First-principles data

1. Hg3As2I2 (C2/m): r2SCAN+D3(BJ) shortest bond length from Hg to its first coordination sphere 2.522 Å, maximum first-shell bond length around mercury 3.145 Å
2. NaPS2 (C2/c): r²SCAN (remark: doubtful) conduction-band effective mass 0.56 mₑ
3. Cu5PdSn2 (I4/mmm): mBEEF (remark: doubtful: it includes the strain energy of another functional's geometry) formation energy from the elements -0.11 eV per atom
4. HfSnS4 (P-3m1), +1.5% biaxial strain in the (0001) plane: PBEsol on HSE06 bands + SOC isotropic average of the electron mobility at T = 300 K 50.77 cm2/V·s, average electron mobility in the strained plane at 300 K 60.02 cm2/V·s, electron mobility μe normal to the strain plane at 300 K 32.27 cm2/V·s, orientation-averaged mobility of holes at 300 K 14.90 cm2/V·s, μp (∥ strained plane, avg., 300 K) 6.003 cm2/V·s, μp normal to the strained plane at 300 K 32.69 cm2/V·s
5. Hg2Mg2Se3Te (P-4m2), +1.6% biaxial strain in the (100) plane: r2SCANh calculated Eg (direct) 0.936 eV
6. Co2Ni3Ag (P4/mmm), -1.5% biaxial strain in the (001) plane: MGGAC mean density of states in a window of roughly ±0.2 eV centred on EF 0.838 states/eV per atom, spin polarization near EF -68.22 %, maximum local spin moment 2.022 Bohr magnetons
7. Ni7Cu (Fm-3m): r2SCAN+rVV10 atomic volume 10.5 Å3/atom
8. Sr4As (Pm-3m): HISS+SOC atomic volume 47.9 Å3/atom
9. Ti2VC3 (P-3m1): PET-OMAD-S (machine-learned potential) (remark: without LO-TO splitting) highest phonon wavenumber at q = 0 (without LO–TO splitting) 687 cm⁻¹
10. AuCuCl6 (R-3): HISS calculated energy gap 1.33 eV
11. CsRbTe (F-43m): r²SCAN (remark: without LO-TO splitting) highest phonon wavenumber at q = 0 (without LO–TO splitting) 77 cm⁻¹
12. Sc2NiZn (Fm-3m): PET-OMat-S (machine-learned potential) (remark: without LO-TO splitting) highest phonon wavenumber at q = 0 (without LO–TO splitting) 230 cm⁻¹